First-principles data

r²SCAN on r²SCAN+rVV10 geometries run on (0001) surface of AlN with three fluorine atoms for every four outermost aluminum atoms, surface Al atom (bonded to 3 N, and to O of the adsorbate; 1.8 Å below the adsorbate-free surface's top heavy atom; Al-N 1.88 to 1.89 Å, Al-adsorbate O 1.77 Å) beside intact adsorbed acetylacetone (enol), 1.00 nm⁻² coverage (remark: the slab has an unscreened polarization field; a bond of the surface opens) finished: Bader charge of Al (ground state) = 2.43 e, Bader charge of Al (with the core hole, counting its charge) = 2.77 e
r2SCAN run on MoSi₂ (space group I4/mmm, tetragonal), cleavage along a (001) plane doped with Al at Mo sites, C11b-type structure, Al coverage 2.44 nm⁻² (1 per 4 in-plane primitive cells), neutral supercell, cut across a 1.33 Å interplanar gap, both faces Si-terminated, Al on the post-cleavage relaxed surface finished: Bader charge of Al = 1.74 e, shortest Al-Si distance = 2.669 Å, height of Al above the outermost host atom = -1.30 Å